{"compound": "tetragonal CaSnTe2 (calcium tin telluride)", "space_group": "P4/mmm", "method": "DFT (LDA)", "remark": "doubtful", "energy of mixing ΔE_mix (reference states: SnTe and CaTe, both in space group Fm-3m) [meV per atom]": 21.55}